bare Mo(110) surface, reaction Mo(PhEt)2 → Mo(PhEt)* + PhEt* (Mo(PhEt)2 = bis(ethylbenzene)molybdenum) at a full inhibitor layer of bis(dimethylamino)dimethylsilane (bound by SiMe2(NMe2)2 → SiC6H17N2* + ½ H2; 2.0 per nm²), lateral cell area 1.54 nm², under 10 Pa of gas by transition-state theory on r2SCAN+rVV10 (remark: not checked against measurements; a higher saddle may lie on the way; from a constrained structure, not a true saddle; the inhibitors move aside, over an unknown barrier; with estimated vibrations) → log10 of the attempt frequency for reaction from the adsorbed state in s⁻¹ at 250 °C 13.7, log10 of the forward rate constant from the adsorbed state (s⁻¹) at 250 °C -21.2
single Ti adatom on a free monolayer of MoS2, with one top S in 16 missing, non-reacted adsorption configuration by rev-vdW-DF2 (remark: the same calculation in r2SCAN+rVV10 missed its lab check) → energy released on adsorbing a free atom from vacuum (positive if exothermic) 5.55 eV
amorphous In2O3, In atom (bonded to 5 O and 1 H; to 5 O without the defect; 2.21 Å from the defect) at an O vacancy holding one H (charge +1; as H on metal; the missing O was bonded to 4 In; nearest metals In at 2.0 Å, In at 2.5 Å, In at 2.6 Å, In at 3.0 Å and In at 3.7 Å) by r²SCAN (remark: such values missed their lab check, which had only other elements; a learned potential made the glass) → ¹¹⁵In quadrupole coupling C_Q (eQV_zz/h) 320 MHz, EFG tensor asymmetry 0.41
aqueous-phase hydrolysis of the Al-N linkage by H3O⁺ in the Al(OH)2(H2O)-NHAl(OH)2(H2O) cluster representing AlN, hydrolytic pathway, 1 M etchant, 3 added explicit waters by PBE0-D3(BJ)/SMD//B3LYP-D4 (remark: this method missed its lab check; includes the metal's uptake of water; the metal may hold too few waters; forms with a further bridge, which can be much lower, were left out) → ΔG of the reactant complex vs. separated reactants (25 °C) -27.9 kJ mol⁻¹, ΔG‡ (Al–N cleavage, 25 °C, vs. separated reactants) 29.4 kJ mol⁻¹, Gibbs free energy of the product complex relative to the separated reactants at 25 °C -68.0 kJ mol⁻¹
ZrCl4 on an unsupported h-BN monolayer, associative (non-dissociative) adsorption at 0.74 nm⁻² by r2SCAN+rVV10 → closest-contact distance between adsorbate Zr and surface N atoms not bonded to each other 3.99 Å, largest Zr-Cl bond length change, adsorbed minus free molecule 0.003 Å
perovskite-type SrTiO3 in which hafnium replaces 1 of the titanium atoms in 4 formula units, (001)-oriented film under +3% biaxial strain, space group P2, pseudocubic setting with a ≤ b by r2SCAN+rVV10 (remark: not checked against measurements; for one orientation of the dopants; the cell is polar, so this may be a frozen ferroelectric's response; omits the quantum motion that keeps real SrTiO3 non-polar; includes local shifts around the defects) → ionic polarisation using formal charges 24.7 μC cm⁻²
cubic elemental rhodium (space group Fm-3m), isolated [100] wire in vacuum, 0.98 nm in diameter,, 21 atoms in one repeat length by r²SCAN → proportion of bulk bonds up to 3.23 Å long missing from the unrelaxed as-cut structure 27 %, ratio of undercoordinated to total atoms Nuc/N_tot for the ideal bulk truncation 76 %
an O vacancy holding one H in amorphous In-Ga-Zn oxide (In:Ga:Zn = 4:1:1), mean over sites, Fermi level at the conduction band minimum, against ½O2 and ½H2 by r²SCAN (remark: a learned potential made the glass; not checked against measurements) → energy required to form the defect in charge state +1 2.92 eV
CH3 adsorbed on Mo/N-terminated β-Mo2N(001) by detailed balance with unit sticking on rev-vdW-DF2 (remark: this method missed its lab check on binding energies) → log10(k_des/s⁻¹) at 200 °C -6.9, log10(k_des/s⁻¹) at 300 °C -2.8, log10(k_des/s⁻¹) at 400 °C 0.0
hydroxylated α-cristobalite SiO2(101) with 4.9 single silanols per nm², reaction O-H* + SiMe3Cl + H2O → O-SiMe3* + HCl + H2O (first ligand exchange), 1.63 nm² supercell by transition-state theory on rev-vdW-DF2//r2SCAN+rVV10 (remark: r2SCAN+rVV10 missed its lab check on barriers) → log k (base 10, s⁻¹) referenced to the adsorbed state, T = 100 °C -4.6, log k (base 10, s⁻¹) referenced to the adsorbed state, T = 200 °C -1.4, log k (base 10, s⁻¹) referenced to the adsorbed state, T = 300 °C 0.8, log k (base 10, s⁻¹) referenced to the adsorbed state, T = 400 °C 2.3
perovskite SrHfO3, (110) film at +2% biaxial strain, space group Pnma, pseudocubic axes a ≤ b by PBEsol (remark: the same calculation in r2SCAN+rVV10 missed its lab check; r2SCAN+rVV10 missed a lab check of how strain shifts anatase's soft mode) → polar soft-mode frequency ωSM along a 206 cm-1, soft-mode frequency (E ∥ b) 206 cm-1, soft-mode wavenumber along c 116 cm-1, soft-mode dielectric strength normalised to the sum over all polar phonons (E ∥ a) 0.15, relative contribution of the soft mode to the lattice dielectric constant along b 0.15, soft-mode share of the c-axis lattice permittivity 0.30
one Sn atom on defect-free freestanding single-layer 1H-TaS2 by r2SCAN+rVV10 on rev-vdW-DF2 geometries (remark: this method missed its lab check; noisy, as this method makes the sheet falsely magnetic) → Eb at the lowest-energy site, relative to the free atom (positive = bound) 3.54 eV, relative energy of the permeation transition state (reference: isolated atom) 2.61 eV
amorphous In-Ga-Zn-O (In:Ga:Zn = 2:1:1), O atom (bonded to 3 Ga and 1 Zn; to 2 Ga and 1 Zn without the defect; 2.80 Å from the defect) at interstitial H (charge -1; as a hydroxyl; nearest metals Ga at 2.4 Å, Ga at 2.7 Å, In at 2.7 Å, Ga at 2.8 Å and Ga at 3.1 Å) by HSE06 on r2SCAN geometries (remark: such values missed their lab check; a learned potential made the glass; the structure isn't a minimum in HSE06; it may ionize in a larger cell; metals trap two of the electrons, and in HSE06 such forms are almost never as stable as charge +1) → electric quadrupole coupling constant C_Q of the O-17 nucleus 4.06 MHz
zincblende gallium monoarsenide (space group F-43m), C on the Ga site (C_Ga) by HSE06 (remark: spin-orbit coupling matters here, and is left out; this method missed its lab check) → donor level (0/1+) above Ev 1.06 eV, donor level (0/1+) below Ec 0.30 eV; vs measured: GaAs (F-43m): defect level below the conduction band = 5.9 meV (for C, donor, Ga site), defect level below the conduction band = 0.0059 eV (for C, donor)
orthorhombic hafnium(IV) oxide (space group Pca21), complex formed by H at an interstitial site and an O self-interstitial (H_i–O_i), charge state +1, 3-fold coordinated O site, C1 symmetry by HSE06 at r2SCAN's lattice (remark: the structure may be metastable in r2SCAN) → d(H–O) at the defect 0.966 Å, H···O distance from the defect H atom to the nearest acceptor it points toward 2.106 Å, O-O bond distance at the defect site 1.421 Å
the reaction C2H5* → C2H4* + H* on Ni-terminated δ-Ni2Si(100) (axes b < a < c) by harmonic transition-state theory on optB88-vdW//rev-vdW-DF2 (remark: the same calculation in rev-vdW-DF2 missed its lab check on barriers) → log10 of the forward rate coefficient in s⁻¹ at 200 °C 10.4, log10 of the forward rate coefficient in s⁻¹ at 300 °C 10.9, log10 of the forward rate coefficient in s⁻¹ at 400 °C 11.3, log10 of the reverse rate coefficient in s⁻¹ per surface site at 300 °C, for unit coverages of the reacting species 8.6
the gas-phase reaction Ru(cyclo[CHCHCHCHN])(EtCp) + Si(OH)4 → Ru(OSi(OH)3)(EtCp) + cyclo[CHCHCHCHNH], second reactant: a molecular model of a silanol, in a model with no Si-H; surface modeled: silica by transition-state theory with Eckart tunneling on r2SCAN-D4//ωB97X-D3(BJ) (remark: not checked against measurements) → log10 k at 100 °C (high-pressure limit, k in cm³ molecule⁻¹ s⁻¹) -26.0, log10 k at 200 °C (high-pressure limit, k in cm³ molecule⁻¹ s⁻¹) -23.3, log10 k at 300 °C (high-pressure limit, k in cm³ molecule⁻¹ s⁻¹) -22.0, log10 k at 400 °C (high-pressure limit, k in cm³ molecule⁻¹ s⁻¹) -21.0
Lu-doped wurtzite Al0.75Sc0.25N with Lu on 4.17% of cation sites, 0 GPa, Al34Sc12Lu2N48 quasirandom supercell, single configuration, one polar domain by PBEsol (remark: the same calculation in r2SCAN+rVV10 missed its lab check) → piezo coefficient d33 20.1 pm/V, piezo coefficient d31 -7.5 pm/V, piezo coefficient d15 -3.0 pm/V, effective piezoelectric coefficient d33,f of a clamped film along c 11.17 pm/V
aqueous cleavage of the Si-Si bond of Si(BH3⁻)(SiH3)(OH)-SiH3 (a cluster model of silicon with boron) by water, direct reaction in pure water with no adduct, 3 more waters included explicitly, alternative to the lowest route found by r2SCAN-D4/SMD//B3LYP-D4 (remark: this method missed its lab check) → activation free energy at 25 °C (largest rise from the reactants or any earlier minimum) 114.0 kJ mol⁻¹
4H-carborundum, complex formed by F on the C site and a vacant Si site (F_C–Va_Si), 4H polytype, charge +1, spin 1, on the hexagonal site of Si and the quasi-cubic site of C, about Cs symmetry, nucleus: Si with 4 C at 1.83 to 1.90 Å, 1.83 Å from the atom with the most spin, mean of 2 alike, the lower in isotropic coupling's size of 2 such by HSE06 (remark: the isotropic part lacks core polarization) → smallest-magnitude principal value of the ²⁹Si hyperfine tensor 9.19 MHz, ²⁹Si hyperfine parameter A2 (principal values ordered by magnitude) 10.6 MHz, ²⁹Si principal hyperfine coupling constant of largest magnitude 11.4 MHz
symmetrical tilt grain boundary (11-22)[1-100] in hcp ruthenium by PBEsol (remark: the same calculation in r2SCAN missed its lab check) → GB energy 0.823 J/m2
dissociation of BFCl into BF and Cl in the gas phase by PBE0-D3(BJ)//ωB97X-D3(BJ) (remark: not checked against measurements) → bond dissociation energy (BDE) at 0 K 3.16 eV
dissociation of an isolated BH(PH3) molecule into B(PH3) and H⁻ upon capture of a free electron by B2GP-PLYP-D3(BJ)//ωB97X-D3(BJ) (remark: not checked against measurements; a ground state's spin is unsure) → thermodynamic threshold energy at 0 K 3.41 eV
Al substituting for Sc at the coincidence interface of Al3Sc(111) with Ru(0001), one antisite atom per 0.87 nm², matched at 3:13 surface cells, rotated by 16.1°, Ru strained by 2.7% and 2.7% by RPBE (remark: the same calculation in r2SCAN missed its lab check; an idealized interface, with no sites tried inside the Ru; the conductor would break within itself first) → Rice–Wang change in the work of separation per antisite atom on the Al3Sc fracture surface (negative if embrittling) 0.57 eV